Simulation summary

We ran r2SCAN+SOC on a neutral Te-on-Se antisite (site 5 of 5) in Cd4Hg2Se5Te (space group Cm) (36-atom cell, from the pure elements) (remark: doubtful: it includes the strain energy of another functional's geometry) and found that its energy of formation is 0.38 eV.
When the (010) InGaNAs surface (space group Cm, No. 8) (film 3.7 angstroms in thickness) is calculated with PBEsol, the electron affinity is 3.75 eV.
We ran PET-OMAD-S (machine-learned potential) on Al3GaP2Sb2 (space group Pm) and found that its compression modulus is 62 GPa.
When a Cr atom occupying a W lattice site in tungsten molybdenum vanadium telluride (WMo₂VTe₈) (space group P6̄m2, No. 187) (1-in-4 replacement) is calculated with rVV10, the total magnetic moment per cell is 4 μB and the maximum site-projected spin moment is 1.029 μB.
We ran SevenNet-0 (machine-learned potential) on La₄Ag₂As₄SO (space group Cm, No. 8) and found that its elastic Debye temperature θD is 205.4 K.
When the Zr-Rh-Pd-Al compound ZrRhPdAl (space group I4̄m2, No. 119) is calculated with r2SCAN+rVV10 (remark: doubtful: it includes the strain energy of another functional's geometry), the formation energy is -0.90 eV atom⁻¹.
We ran BEEF-vdW on the Pt-Cu compound Pt₅Cu₃ (space group R3̄m, No. 166) and found that its compression modulus is 185 GPa.
When a sheet of SbSeCl (space group R-3m) (5 layers) is calculated with LDA, the CBM effective mass is 0.18 m_e.